First-principles data

Calculations on C$_{3}$Ge$_{2}$ [Imm2, No. 44] with r2SCAN+rVV10 yield a formation energy of 0.76 eV per atom.

Calculations on hexagonal diamond silicon with hybrid DFT (HSE06) yield a lattice constant a of 3.830 Å, a lattice constant c of 6.331 Å, a density of 2.319 g/cm³, a mean distance to the nearest neighbour of 2.351 Å, a shortest distance from Si to its first shell of neighbours of 2.351 Å and a longest distance from Si to its first shell of neighbours of 2.369 Å. Measurements on it find a = 3.8, c = 6.28 Å (δ-Si, α-La type, decompressed from β-Si). Measurements on Si (phase not stated) find a density of 2.33 g/cm³ (p+ diffused layer).

With r2SCAN+D3(BJ), we obtain for F$_{2}$O$_{6}$P$_{2}$Zr [P-3m1, No. 164] a volume of 13.4 Å³ per atom.

With DFT (r2SCAN), we obtain for Al$_{2}$As$_{5}$In$_{6}$Sb$_{3}$ [R3m, No. 160] a lattice constant a of 4.368 Å, a lattice constant c of 85.72 Å, a density of 5.214 g/cm³, a mean distance to the nearest neighbour of 2.635 Å, a shortest distance from In to its first shell of neighbours of 2.634 Å and a longest distance from In to its first shell of neighbours of 2.829 Å.

With vdW-DF3-opt2, we obtain for C$_{2}$CdN$_{2}$Se$_{2}$ [P2$_{1}$/c, No. 14] a mean electron effective mass of 0.84 electron masses.

With DFT (r2SCAN), we obtain for BiIn$_{9}$Ni$_{5}$ [P31m, No. 157] a formation energy of -0.01 eV per atom.

With DFT (r2SCAN), we obtain for CN$_{3}$Ti$_{4}$ [Cmmm, No. 65] a longest distance from Ti to its first shell of neighbours of 2.157 Å.

With DFT (LDA), we obtain for Mo3Se4Te2 [P-6m2] (remark: doubtful: it includes the strain energy of another functional's geometry) a formation energy of -0.55 eV per atom.

Calculations on gallium niobate [P1, No. 1] (P1 order with 65% unlike pairs) with MACE-MPA-0 (machine-learned potential) yield a bulk modulus of 133 GPa.

Calculations on HfPt$_{2}$S$_{2}$Se$_{4}$ [P3m1, No. 156] with DFT (LDA) yield a computed smallest direct gap of 0.837 eV.

With LAK, we obtain for CdPb$_{5}$SeTe$_{5}$ [P3m1, No. 156] (on the lattice of Pb5ZnSeTe5) a hole mass (harmonic mean over directions) of 0.316 m_e.

Calculations on ScHI2 [R3m] with HSE03 yield a mean electron effective mass of 0.98 electron masses.